amorphous In-Ga-Zn oxide (In:Ga:Zn = 4:2:3), metal with a share of the trapped electrons at an O vacancy (charge 0) / LAK on r2SCAN geometries (remark: such values missed their lab check, which had only other elements; a learned potential made the glass; some sites may ionize in a larger cell; some sites include a lasting rearrangement of the glass) / average magnitude of C_Q = e²qQ/h for ¹¹⁵In over 21 sites where the species is In: 240 MHz / minimum magnitude of the ¹¹⁵In quadrupolar coupling constant C_Q over 21 In sites: 88 MHz / highest absolute value of C_Q(¹¹⁵In) across 21 sites occupied by indium: 460 MHz / 1σ spread in the magnitude of C_Q(¹¹⁵In) across 21 In sites: 94 MHz / site-averaged magnitude of C_Q for ¹¹⁵In coordinated to 3 O (3 sites): 319 MHz / site-averaged magnitude of C_Q for ¹¹⁵In coordinated to 4 O (11 sites): 260 MHz
amorphous InGaZnO4 of low density (5.24 g/cm³), metal with a share of the trapped electrons at interstitial H (charge -1; with two electrons trapped on metals) / LAK on r2SCAN geometries (remark: such values missed their lab check, which had only other elements; a learned potential made the glass; some sites may ionize in a larger cell; some sites aren't minima in HSE06; most sites include a lasting rearrangement of the glass; most sites are probably less stable than at charge +1) / average magnitude of C_Q = e²qQ/h for ¹¹⁵In over 35 sites where the species is In: 309 MHz / minimum magnitude of the ¹¹⁵In quadrupolar coupling constant C_Q over 35 In sites: 103 MHz / highest absolute value of C_Q(¹¹⁵In) across 35 sites occupied by indium: 473 MHz / 1σ spread in the magnitude of C_Q(¹¹⁵In) across 35 In sites: 90 MHz / site-averaged magnitude of C_Q for ¹¹⁵In coordinated to 3 O (20 sites): 325 MHz / site-averaged magnitude of C_Q for ¹¹⁵In coordinated to 4 O (13 sites): 286 MHz
amorphous 2:1:2 indium-gallium-zinc oxide, metal with a share of the trapped electrons at an O vacancy holding one H (charge -1; with two electrons trapped on metals) / HSE06 on r2SCAN geometries (remark: such values missed their lab check, which had only other elements; a learned potential made the glass; some sites may ionize in a larger cell; some sites aren't minima in HSE06; some sites include a lasting rearrangement of the glass; most sites are probably less stable than at charge +1) / average magnitude of C_Q = e²qQ/h for ¹¹⁵In over 10 sites where the species is In: 267 MHz / minimum magnitude of the ¹¹⁵In quadrupolar coupling constant C_Q over 10 In sites: 173 MHz / highest absolute value of C_Q(¹¹⁵In) across 10 sites occupied by indium: 416 MHz / 1σ spread in the magnitude of C_Q(¹¹⁵In) across 10 In sites: 79 MHz
amorphous 10:1:1 indium-gallium-zinc oxide, metal atom (of those within 4 Å) whose 1s level changes most at interstitial H (charge +1) / r²SCAN (remark: such values missed their lab check, which had only other elements; a learned potential made the glass; some sites aren't minima in HSE06; some sites include a lasting rearrangement of the glass) / average magnitude of C_Q = e²qQ/h for ¹¹⁵In over 10 sites where the species is In: 194 MHz / minimum magnitude of the ¹¹⁵In quadrupolar coupling constant C_Q over 10 In sites: 73 MHz / highest absolute value of C_Q(¹¹⁵In) across 10 sites occupied by indium: 287 MHz / 1σ spread in the magnitude of C_Q(¹¹⁵In) across 10 In sites: 78 MHz / site-averaged magnitude of C_Q for ¹¹⁵In coordinated to 5 O (3 sites): 244 MHz / site-averaged magnitude of C_Q for ¹¹⁵In coordinated to 6 O (6 sites): 165 MHz